First-principles data

With r2SCAN+rVV10 with HSE06 band edges, we obtain for Fm-3m Xe(111) on R-3m B(10-11) a barrier height for holes going from Xe to B of -3.92 eV and a barrier height for electrons going from B to Xe of 0.999 eV.